First-principles data

ordered TaW₀.₂Mo₀.₈ (P4/mmm) by r²SCAN → bulk modulus 244 GPa
YRhGa3 (Pm-3m) by r²SCAN → reflectance (450 nm) 51 %, reflectance (550 nm) 53 %, reflectance (633 nm) 49 %, reflectance (650 nm) 48 %
TaCr₃Ga₂C₂ (P3m1) by r²SCAN → plasma frequency 2.63 eV, rms Fermi velocity 3.75 ×10⁵ m/s, resistivity times mean free path 29.0 ×10⁻¹⁶ Ω m², lowest plasma frequency 1.00 eV, highest plasma frequency 3.14 eV, resistivity times mean free path along best axis 20.3 ×10⁻¹⁶ Ω m²
PbTe3 (I4/mmm) by r2SCAN+rVV10 → nearest neighbours (Pb–Te) 3.19 Å
Ba₅InBr₅ (C2/m) by r2SCAN+rVV10 → plasma frequency 0.88 eV, rms Fermi velocity 2.51 ×10⁵ m/s, resistivity times mean free path 166 ×10⁻¹⁶ Ω m², lowest plasma frequency 0.83 eV, highest plasma frequency 0.94 eV, resistivity times mean free path along best axis 158 ×10⁻¹⁶ Ω m²
ordered In₀.₈Ga₀.₂ (P1̄) by r²SCAN → nearest neighbours (In–Ga) 2.94 Å
Mg₄TaNb₃N₈ (R3̄m) by r²SCAN → interband ε2 (0.5 eV) 2.0, interband ε2 (0.75 eV) 0.56, interband ε2 (1 eV) 0.34, interband ε2 (1.25 eV) 0.33, interband ε2 (1.5 eV) 0.38, interband ε2 (2 eV) 0.42
ScMgZrCu (P4mm) by r²SCAN → electrons per atom (filled shells, Sc 3d) 1.9, band centre from the Fermi level (filled shells, Sc 3d) -1.22 eV, electrons per atom (filled shells, Zr 4d) 3.3, band centre from the Fermi level (filled shells, Zr 4d) -0.95 eV, electrons per atom (filled shells, Cu 3d) 9.8, band centre from the Fermi level (filled shells, Cu 3d) -3.10 eV
K₃SnF₇ (Cm) by r²SCAN → energy of formation -2.9 eV/atom
La5Y (P4/mmm) by r²SCAN → energy of formation 0.0 eV/atom
CsGaAl₂Cl₈ (R3̄) by r2SCAN+rVV10 → mean Bader charge (Cs) 0.89 e, mean Bader charge (Ga) 0.80 e, mean Bader charge (Al) 2.46 e, mean Bader charge (Cl) -0.82 e
CrSi₄P₄ (P1) by r²SCAN → elastic constant (C24) 25.3 GPa, elastic constant (C25) -14.9 GPa, elastic constant (C26) -7.1 GPa, elastic constant (C34) -9.5 GPa, elastic constant (C35) 16.1 GPa, elastic constant (C36) 4.9 GPa